AgAl (Cmcm, #63), in the AgSn lattice by DFT (LDA) -> N(E) within ~0.2 eV of EF 0.383 states/eV per atom, Fermi velocity averaged over the Fermi surface 9.513 10⁵ m/s
Cd₂HgSeTe₂ (Cm, #8), +3.38% shear deformation between [001] and [010] by PET-OMat-S (machine-learned potential) -> strain energy per atom 2.444 meV atom⁻¹, shearing stress (τ) 0.675 GPa
Mg2Ge2P3N (C2) by DFT (PBEsol) (remark: doubtful) -> hole effective mass (harmonic mean over directions) 0.827 m_e
ScZn₃InO₆ (R3m, #160), at p = 4 GPa by r2SCAN+rVV10 -> theoretical Eg^dir 1.871 eV